DFT results

Nb2GeSi2As in P4mm / PBEsol / volume 15.9 Å³ per atom
Zr<sub>4</sub>SiP<sub>3</sub> in P-6m2 / PBEsol / volume 18.5 Å³ per atom
Ag<sub>3</sub>PS<sub>4</sub> in I-42m, gap: HSE06, wavelength: 193, period: 100, width: 30, height: 150 / r2SCAN with the gap of HSE06, with independent particles / film's refractive index n at 193 nm 2.16 / film's extinction coefficient k at 193 nm 1.25
Hf<sub>2</sub>CCl<sub>2</sub> (0001) surface in P-3m1 / r2SCAN+D4 / surface energy 0.10 J/m²
Mg<sub>6</sub>AuAl<sub>3</sub> in P6<sub>3</sub>mc / PBEsol / volume 20.4 Å³ per atom
CaRhIr in P4<sub>1</sub>22 / r²SCAN / density 10.48 g/cm³ / energy above competing phases 6 meV/atom / cohesive energy 5.37 eV/atom / states at Fermi level 0.63 per eV per atom
YScTe<sub>2</sub>Se<sub>2</sub> in P-1 / HSE06 / calculated least direct gap 0.65 eV
NaCu<sub>3</sub>HfTiO<sub>6</sub> in P6<sub>3</sub>22 / r²SCAN / bulk modulus 129 GPa
pyrite-type MgTe<sub>2</sub>, temperature: 300 / derived from AMSET without the carriers' screening of phonons (r2SCAN's bands fitted to HSE06's, with spin-orbit coupling), and from the phonons' Boltzmann equation (r2SCAN+rVV10) / peak figure of merit with holes at 600 K for the lattice scaled from 300 K 0.7
Cd<sub>2</sub>NiO<sub>4</sub> in P4<sub>1</sub>22, temperature: 600, carriers: holes, doping: 19 / r2SCAN+U / polar phonon's effective energy 35 meV / longitudinal modulus, as AMSET was given it 185 GPa
WSeS in P-3m1, temperature: 300 / Boltzmann equation in r2SCAN+rVV10 / mean lattice thermal conductivity at 300 K by the Boltzmann equation in r2SCAN 72.15 W/(m K) / lattice thermal conductivity in its worst direction at 300 K by the Boltzmann equation in r2SCAN 1.09 W/(m K) / ratio of the lattice thermal conductivity in r2SCAN with dispersion forces at 300 K in the best direction to that in the worst 98.7 / mean width of the phonons, as a share of their frequency, in r2SCAN with dispersion forces at 300 K 0.2 % / share of the lattice thermal conductivity that is tunnelling between modes at 300 K by the Boltzmann equation in r2SCAN 0.00 %
ScHfZrN<sub>3</sub> in Imm2 / PBEsol / phonon-limited resistivity at 300 K along the best direction 9.86 μΩ cm / ratio of the highest to the lowest resistivity by direction 1.36 / phonon-limited resistivity at 77 K by Ziman's formula 0.75 μΩ cm / rise of the phonon-limited resistivity with temperature at 300 K 0.466 % per K / Drude lifetime of the electrons at 300 K 9.0 fs / plasma energy in PBEsol 7.08 eV
TbTa<sub>4</sub>Fe<sub>10</sub>Al<sub>5</sub> in I4/mmm, double counting: fixed, bands: r2scan, kelvin: 600 / r2SCAN+DMFT at 600 K with a fixed double counting / resistivity's change with a tenth of the assumed scattering rate 68 %
Mg<sub>2</sub>NiO<sub>3</sub> in P6<sub>3</sub>/mmc / r2SCAN+U / calculated least direct gap 3.97 eV
CuMg2InTe4 in I-42m / r2SCAN+rVV10 / net moment 0.00 μB per atom
Na<sub>3</sub>Sm<sub>4</sub>BiRh<sub>5</sub>Ta<sub>3</sub>O<sub>24</sub> in P2<sub>1</sub>/m / r²SCAN / static permittivity 36.0
hexagonal MoP / r2SCAN+D4 / energy of formation -0.75 eV per atom
Tl<sub>4</sub>SrTe<sub>3</sub> in I4/mcm / r²SCAN / net moment 0.00 μB per atom
Cu2MgS3 in Cc / r²SCAN / bulk modulus 77 GPa
Cu<sub>3</sub>Cd<sub>6</sub>In<sub>3</sub>Sn<sub>2</sub>S<sub>14</sub> in P1 / HSE06 / calculated band gap 1.61 eV
Cs3RbPb2Si2 in I-4c2 / r²SCAN / calculated least direct gap 1.16 eV
Pt2Au in P63/mmc / r²SCAN / shear modulus 51 GPa / Young's modulus 142 GPa
Ba<sub>4</sub>FeZnN<sub>2</sub> in P4/mmm / r²SCAN / energy of formation -0.38 eV per atom
Ta<sub>2</sub>Nb<sub>2</sub>V<sub>7</sub>Ge in R-3m / phonons alone in r2SCAN, at 300 K / mean free path of electrons at 300 K 1.1 nm
TiYLuBaO6 in Pc / r²SCAN / bulk modulus 160 GPa
ScMgRhSn (100) surface in F-43m / r²SCAN / surface energy 0.95 J/m²
Fe<sub>2</sub>F<sub>9</sub> in R32 / r2SCAN+U / density 3.55 g/cm³ / energy above competing phases 29 meV/atom
In<sub>2</sub>Ga<sub>3</sub>O<sub>6</sub>N in Pmma / r²SCAN / shear modulus 82 GPa / Young's modulus 214 GPa
In<sub>2</sub>SeS<sub>2</sub> in I4<sub>1</sub>md / Boltzmann equation in r2SCAN+rVV10 / share of the lattice thermal conductivity that is tunnelling between modes at 300 K by the Boltzmann equation in r2SCAN 7.98 % / ratio of the best direction's lattice thermal conductivity to the worst's at 300 K by the Boltzmann equation in r2SCAN 1.14 / lattice thermal conductivity in its worst direction at 300 K by the Boltzmann equation in r2SCAN 1.28 W/(m K) / mean width of the phonons, as a share of their frequency, at 300 K by the Boltzmann equation in r2SCAN 2.74 % / mean lattice thermal conductivity at 300 K by the Boltzmann equation in r2SCAN 1.39 W/(m K)
La2SbTe in R-3m, spin-orbit: if heavy / the Boltzmann equation for a metal (r2SCAN, scaled by Ziman's formula, with PBEsol's spin-orbit correction) / phonon-limited resistivity at 77 K by Ziman's formula in r2SCAN, with any correction for spin-orbit coupling 4.38 μΩ cm
HfNb11In2Sb2 in Fmm2 / r²SCAN / shear modulus 41 GPa / Young's modulus 112 GPa
La<sub>3</sub>Sc<sub>2</sub>Al<sub>3</sub>O<sub>12</sub> in Ia-3d / HSE06 / net moment 0.00 μB per atom